DFT results

Calculations on Sc6Co3AsP2 [C2, no. 5] (under an applied pressure of 10 GPa) with PBEsol+DMFT yield a largest lasting moment of a d shell in the paramagnet of 0.188 μB, a largest instantaneous moment of a d shell of 1.408 μB and a mass enhancement of the quasiparticles of 1.236.

Calculations on Cd5SSeTe3 [R3m, no. 160] with PET-MAD-S 1.6 (machine-learned potential) yield a bulk modulus of 42 GPa.

With PBEsol, we obtain for 6H-SiC [P63mc, no. 186] (+3.6% [11-20]/[1-100] shear strain) a hole mass (harmonic mean over directions) of 0.655 m_e, an energy relative to the unstrained cell of 7.925 meV/atom and a shear stress of 6.767 GPa. Measurements on SiC (6H, P63mc) find a hole mass of 1 m_e (p-type, Hall measurements).

Calculations on La3Al15Zr5O37 [Cc, no. 9] with MACE-MPA-0 (machine-learned potential) yield a shear modulus (Hill average) of 58.51 GPa, a Young's modulus (Hill average) of 151.4 GPa, a Poisson's ratio (Hill average) of 0.293, a longitudinal speed of sound in a polycrystal of 6.674 km/s, a transverse speed of sound in a polycrystal of 3.608 km/s and an elastic Debye temperature of 531.0 K.

With PET-OMat-S (machine-learned potential), we obtain for CaYLi2Pb2 [P-3m1, no. 164] a bulk modulus of 36 GPa.

Calculations on TiIn2AlO6 [R3] with PBEsol yield an energy of formation of -2.28 eV/atom.

With r²SCAN, we obtain for TaTe3Se [Ama2, no. 40] a bulk modulus of 40 GPa.

Calculations on ZrTa2Se4Te2 [P3m1, no. 156] (keeping the ZrPt2Se4Te2 lattice) with r2SCAN+rVV10 yield a density of states within about 0.2 eV of the Fermi level of 0.636 states/eV per atom.

Calculations on Cu4ZrS4 [I-42m, no. 121] with SevenNet-0 (machine-learned potential) yield a bulk modulus of 78 GPa.

With r²SCAN, we obtain for CoNi5S8 [F-43m, no. 216] a density of states within about 0.4 eV of the Fermi level of 0.545 states/eV per atom.

With GAM, we obtain for Y2FeC [Immm] (spins alternating (001) planes) a net moment of 0.00 μB/atom.

Calculations on a two-dimensional crystal of CdBr2 (uniaxial strain ε_yy = -1%, y in-plane and ⊥ shortest lattice vector) with HSE06 yield a calculated band gap of 4.28 eV.

Calculations on KAsH4 [C2, no. 5] with PBEsol yield a mean distance from the K site to its 6 nearest neighbours of 2.743 Å.

Calculations on BaV3O8 [C2/m, no. 12] with BEEF-vdW yield an energy of formation of -2.63 eV/atom.

With HSE06+D3, we obtain for C28H16N2 [C2/c, no. 15] (under an applied pressure of 3 GPa) a longest distance from C to its first shell of neighbours of 1.422 Å and a change in volume of -15.12 %.

Calculations on Nb2CrMn [Fm-3m, no. 225] with PBEsol yield an elastic constant C44 of 60.15 GPa, a Poisson's ratio (Hill average) of 0.335, a longitudinal speed of sound in a polycrystal of 6.322 km/s, a transverse speed of sound in a polycrystal of 3.152 km/s and an elastic Debye temperature of 435.7 K.

With HSE06, we obtain for U2Cr3Si [P63/mmc, no. 194] a density of states within about 0.4 eV of the Fermi level of 0.754 states/eV per atom.

Calculations on W2CrMn [Fm-3m, no. 225] with r²SCAN yield a bulk modulus of 305 GPa.

Calculations on LaPd5Al4 [P4/mmm, no. 123] with HSE06 yield an energy of formation of -0.98 eV/atom.

With PBEsol, we obtain for Mn3Ir2PdNi6 [Pmm2, no. 25] a volume of 11.8 Å³/atom.

Calculations on Hg2InAlCl4 [Cm, no. 8] with AM05 (remark: doubtful: it relaxed to a cell whose proportions differ from the given one's by over 8%) yield an energy of formation of -1.05 eV/atom.

With BEEF-vdW, we obtain for Sr2CoB2O6 [C2/m, no. 12] (remark: doubtful: it includes the strain energy of another functional's geometry) an energy of formation of -2.45 eV/atom.

Calculations on Ti2Co5NiAl4 [I4/mmm, no. 139] (uniaxial strain ε = +1.5% along [001]) with HISS yield a calculated band gap of 0.00 eV.

Calculations on Cs3InF6 [I4/mmm, no. 139] with LDA yield a volume of 21.1 Å³/atom.

Calculations on Pt3AuZn4 [P4/mmm, no. 123] with MACE-MPA-0 (machine-learned potential) (remark: without LO-TO splitting) yield a top optical phonon of 186 cm-1.

Calculations on BAl6P2As5 [Imm2, no. 44] with PET-OMAD-S (machine-learned potential) yield an energy of formation of -0.32 eV/atom.

With MACE-MPA-0 (machine-learned potential), we obtain for La3Li2Sn2 [Immm] a volume of 29.4 Å³/atom.

With HSE06, we obtain for orthorhombic antiperovskite Ca3SiO [Pnma, no. 62] a longest distance from O to its first shell of neighbours of 2.367 Å.

With PBEsol, we obtain for InAl3As3P [Amm2] (+3% shear strain between [100] and [001]) a median energy of the optical transitions of 4.120 eV, an energy relative to the unstrained cell of 3.105 meV/atom and a shear stress of 1.413 GPa.

With GW (G₀W₀@r2SCAN), we obtain for Cd5HgS3TeSe2 [Cm, no. 8] (biaxial ε_∥ = -2.4%, (001) plane) a calculated band gap of 1.03 eV.

Calculations on Mg2Ge2NSb3 [C2, no. 5] with HSEsol yield a calculated smallest direct gap of 0.753 eV.

With PBEsol, we obtain for Nb4Au [Fmmm] (+2.4% uniaxial strain along [001]) a volume of 17.4 Å³/atom.